According to hybrid DFT (HSE06), VNbCdO6 (Amm2) has an average nearest-neighbor distance for niobium atoms of 1.774 Å.